Simulation summary

| formula | case | method | remark | result |
|---|---|---|---|---|
| Mo/Si-terminated tetragonal MoSi2(110) surface with an adsorbed CH3O layer | surface cell area 1.25 nm² | r2SCAN+rVV10//rev-vdW-DF2 | not checked against measurements; the surface itself rearranges; at best metastable in rev-vdW-DF2; may be far too high, as forms that rebuild the surface were set aside | average formation energy ΔE_form per adsorbed species at 11.2 adsorbates/nm², with gaseous CH4, H2O and H2 as references 0.84 eV; average formation energy ΔE_form per adsorbed species at 12.8 adsorbates/nm², with gaseous CH4, H2O and H2 as references 1.48 eV |
| pristine RuAl (110) facet | Ge atom (in ClGe; bonded to Cl, and to 2 Ru of the surface) of reacted GeCl4 (split into ClGe (on Ru) and 3 × Cl (on Al and Ru)), surface concentration Γ = 1.00 nm⁻² | RPBE ΔSCF on r2SCAN+rVV10 geometries | not checked against measurements; a 3p hole stands in for the 3d one; other products may be lower | Ge 3d5/2 BE shift from Ge with 4 bonded Cl neighbors in GeCl4 vapor (WF of the adsorbate-free surface added) -5.27 eV |